Calculated properties

With PBEsol, we obtain for MgTi3N in Pm-3m (on the lattice of MgZr3N) a density of states within about 0.2 eV of the Fermi energy of 0.920 states/eV per atom.